Calculated properties

At the PBEsol level, the (100) surface of Ti2In5 (P4/mbm) (14.9 Å film) shows a density of states within about 0.2 eV of the Fermi energy of 0.911 states/eV per atom.

According to SOGGA, tetragonal MoRbPO5Cl (P4/nmm) has a net spin moment of 0.1 Bohr magnetons per atom.

At the PBEsol level, an Al-on-Sn substitution in monoclinic Sn2AgAu7Sb2 (C2/m) (1 out of 8) shows a density of states within about 0.4 eV of the Fermi energy of 0.376 states/eV per atom.

According to r2SCAN, a (001) slab of orthorhombic CoNb (Pnma) (10.0 Å thick film) has a nearest-neighbor distance averaged over all atoms of 2.418 Å, a film thickness (nucleus to nucleus) of 8.328 Å and a minimum interatomic distance of 2.308 Å.

According to r2SCAN, trigonal Al3Ga3N4P2 (P3m1) has a lattice parameter a of 3.352 Å and a unit-cell parameter c of 16.72 Å.

According to HSEsol, tetragonal ZnAu2At4 (I-42m) has a theoretical smallest direct gap of 0.890 eV.

According to HSE06, a (10-10) slab of trigonal Ga4In2As3Sb3 (P31m) (6.4 Å thick film) has a theoretical smallest direct gap of 1.542 eV.

According to BEEF-vdW, a (001) slab of orthorhombic Ru6NbHf5 (Immm) (13.6 Å thick film) has a workfunction of 4.4 eV.

According to PET-OMat-S (machine-learned potential), tetragonal Ga3PtPd4Ce2 (P-4m2) has an atomic volume of 19 Å^3/atom.

According to TM, a neutral N interstitial in HfTa5N6 (P-3m1) (48-atom cell) has a density of states within about 0.4 eV of the Fermi energy of 0.297 states/eV per atom.

At the r2SCAN level, a (10-10) slab of trigonal Nb5Ta4 (P-3m1) (8.0 Å thick film) shows a density of states within about 0.2 eV of the Fermi energy of 1.244 states/eV per atom.

According to HSE06, a (010) slab of orthorhombic Na2CsH2F (Immm) (6.9 Å thick film) has an E_surf of 0.2 J/m².